Computed values

At the r2SCAN meta-GGA level, rock salt Al0.67Sc0.33N with Hf on 12.5% of the cation sites and compensating vacancies on 4.17% of the cation sites (stress-free, one quasi-random Al24Sc16Hf6N48 cell) (remark: the same calculation in HSE06 missed its lab check) shows a theoretical band gap (counting any defect levels) of 0.76 eV.
According to CCSD(T)//ωB97X-D3(BJ), the gas-phase dissociative ionization e⁻ + IrO2F → IrOF + O⁺ + 2 e⁻ (remark: not checked against measurements; some of this molecule's thresholds have a large triples correction) has a thermochemical threshold energy at 0 K of 17.78 eV.
At the B2GP-PLYP-D3(BJ)//ωB97X-D3(BJ) level, the gas-phase dissociation Nb(OEt)3 → Nb(OEt)2 + OEt (remark: not checked against measurements; a structure keeps a stray imaginary mode) shows a bond dissociation energy at 0 K of 4.27 eV.
According to r2SCAN meta-GGA, Ta (space group Im-3m) (in tension along [111], other stresses relaxed) has a transverse strain (perpendicular to the load and to [1-10], at 1% tensile strain) of -0.3 %, a transverse strain (perpendicular to the load and to [1-10], at 2.5% tensile strain) of -0.8 %, a transverse strain (perpendicular to the load and to [1-10], at 5% tensile strain) of -1.6 %, a transverse strain (perpendicular to the load and to [1-10], at 7.5% tensile strain) of -2.4 % and a transverse strain (perpendicular to the load and to [1-10], at 8.8% tensile strain) of -2.9 %.